Calculated properties

Crystal & Space group & Case & Theory & Remark & Mean separation of the defect's carbon atom from 3 neighbouring carbon atoms [angstrom] \\
\hline
4H-SiC & P63mc & C on Si's site next to Ti on Si's site, 4H polytype, charge 0, C1 symmetry & HSE06 at r2SCAN's lattice & the defect has a further local mode, which wasn't calculated & 1.648 \\